Calculated properties

When gaseous La(NH2)(OEt)2 (name: amidodiethoxolanthanum) is calculated with ωB97M-V//ωB97X-D3(BJ), the N 2p component of the MO emptied upon vertical ionization is 87 %, the La 5d component of the MO emptied upon vertical ionization is 8 % and the r_rms of the orbital vacated on vertical ionisation is 1.4 Å.